Simulation summary

| formula | system | theory | remark | result |
|---|---|---|---|---|
| an adlayer of AlCl on Rh(100) | 1.16 nm² cell | rev-vdW-DF2 | a forced packing, past saturation | electron work function at a surface coverage of 13.8 nm⁻² 5.45 eV; q_Bader per adsorbate (average, 13.8 nm⁻²) 1.37 e |
| solution-phase (aqueous) cleavage of Si-O in Si(OH)3-OH by the OH⁻ ion | microsolvated by 2 extra waters, 1 mol/L etchant, associative route | PBE0-D3(BJ)/SMD//B3LYP-D4 | this method missed its lab check | free energy of activation ΔG_act (25 °C, max. rise from reactants or any prior minimum) 50.8 kJ mol⁻¹; log10(k_Eyring/s⁻¹) per bond at 25 °C with 1 mol/L etchant 3.9 |